Simulation summary

Ca on Ga's site next to Sn on Ga's site in beta-Ga2O3 (space group C2/m) (charge +1, spin 1/2, on the Ga site with 6 O at a mean 2.00 Å and the Ga site with 6 O at a mean 2.00 Å, about C1 symmetry, nucleus: Ga with 6 O at 1.94 to 2.08 Å, 4.38 Å from the atom with the most spin) was studied in HSE06 (remark: the isotropic part lacks core polarization), where its ⁶⁹Ga isotropic hyperfine coupling equals -9.97 MHz and its anisotropic part (A∥ − a_iso)/2 of the ⁶⁹Ga hyperfine interaction equals 0.80 MHz.